Computed values

According to detailed balance with unit sticking on RPBE//rev-vdW-DF2, CoCl2 adsorbed on the Si-terminated CoSi2(111) surface (remark: the same calculation in rev-vdW-DF2 missed its lab check on binding energies) has a log10 of the desorption rate constant in s⁻¹ (200 °C) of -6.9, a log10 of the desorption rate constant in s⁻¹ (300 °C) of -2.7 and a log10 of the desorption rate constant in s⁻¹ (400 °C) of 0.2. According to detailed balance with unit sticking on r2SCAN+rVV10//rev-vdW-DF2, cyclo-CH2CH2CH2CH2CH2CH2_ads at the Mo(321) surface (remark: the same calculation in rev-vdW-DF2 missed its lab check on binding energies) has a log10 of the desorption rate constant in s⁻¹ (200 °C) of 6.9, a log10 of the desorption rate constant in s⁻¹ (300 °C) of 8.4 and a log10 of the desorption rate constant in s⁻¹ (400 °C) of 9.4. According to detailed balance with unit sticking on optB88-vdW//rev-vdW-DF2, AlBrCl2 adsorbed on the Al/Sc-terminated Al3Sc(111) surface (remark: the same calculation in rev-vdW-DF2 missed its lab check on binding energies) has a log10 of the desorption rate constant in s⁻¹ (200 °C) of -4.0, a log10 of the desorption rate constant in s⁻¹ (300 °C) of -0.5 and a log10 of the desorption rate constant in s⁻¹ (400 °C) of 1.9. At the detailed balance with unit sticking on rev-vdW-DF2 level, P(CH3)3 on Al-terminated θ-CuAl2(001) (remark: this method missed its lab check on binding energies) shows a log10 of the desorption rate constant in s⁻¹ (200 °C) of 4.4, a log10 of the desorption rate constant in s⁻¹ (300 °C) of 6.4 and a log10 of the desorption rate constant in s⁻¹ (400 °C) of 7.7. According to detailed balance with unit sticking on rev-vdW-DF2, surface-bound HCl on IrSi (011) in the b < a < c axis setting, Si-terminated (remark: this method missed its lab check on binding energies) has a log10 of the desorption rate constant in s⁻¹ (200 °C) of 10.9, a log10 of the desorption rate constant in s⁻¹ (300 °C) of 11.4 and a log10 of the desorption rate constant in s⁻¹ (400 °C) of 11.7. According to detailed balance with unit sticking on optB88-vdW//rev-vdW-DF2, HCHO adsorbed on Ir(211) (remark: the same calculation in rev-vdW-DF2 missed its lab check on binding energies) has a log10 of the desorption rate constant in s⁻¹ (200 °C) of -0.9, a log10 of the desorption rate constant in s⁻¹ (300 °C) of 2.1 and a log10 of the desorption rate constant in s⁻¹ (400 °C) of 4.3. At the detailed balance with unit sticking on rev-vdW-DF2 level, SiHI3 adsorbed on the Si-terminated Mo5Si3(110) surface (remark: this method missed its lab check on binding energies) shows a log10 of the desorption rate constant in s⁻¹ (200 °C) of 8.5, a log10 of the desorption rate constant in s⁻¹ (300 °C) of 9.9 and a log10 of the desorption rate constant in s⁻¹ (400 °C) of 10.9. At the detailed balance with unit sticking on RPBE//rev-vdW-DF2 level, CoF2 adsorbed on Co/Si-terminated CoSi(100) (remark: the same calculation in rev-vdW-DF2 missed its lab check on binding energies; some starts fell apart, so it may be short-lived) shows a log10 of the desorption rate constant in s⁻¹ (200 °C) of -4.8, a log10 of the desorption rate constant in s⁻¹ (300 °C) of -1.0 and a log10 of the desorption rate constant in s⁻¹ (400 °C) of 1.7.